- Al₃Cu (space group No. 194), cell parameters taken from RhAl₃: LDA theoretical band gap 0.00 eV
- GaScO₃ (space group No. 194): HSE06 theoretical band gap 3.78 eV
- V5Al2C3 (space group R-3m), +4.5% shear strain between [1-100] and [11-20]: HSE06 theoretical band gap 0.00 eV
- Ni₂NbTaTi₂Si₁₀ (space group No. 139): HSE06 theoretical band gap 0.00 eV